compound, symmetry, system, theory, remark, E_f [eV/atom]
Zr2TiWSi4, "Pm, monoclinic", -, MACE-MPA-0 (machine-learned potential), -, -0.65
Nb3NiO8, "Cm, monoclinic", -, DFT-PBEsol, -, -2.32
In2PBi, "I-42d, tetragonal", -, SCAN+rVV10, doubtful: it includes the strain energy of another functional's geometry, -0.14
Bi3SbSe2Te4, "Pm, monoclinic", -, rSCAN, doubtful: it includes the strain energy of another functional's geometry, -0.29
Ti4CoNi3, "P-1, triclinic", "P-1-type order, 38% pairs of dissimilar atoms", DFT-r2SCAN, -, -0.38
Ni2CuSn, "Amm2, orthorhombic", -, SCAN, doubtful: it includes the strain energy of another functional's geometry, -0.07
MgZn3Hg2S2Se4, "Cm, monoclinic", -, DFT-r2SCAN, -, -0.76
Y2ZrN3, P-3m1, -, AM05, doubtful: it includes the strain energy of another functional's geometry, -2.03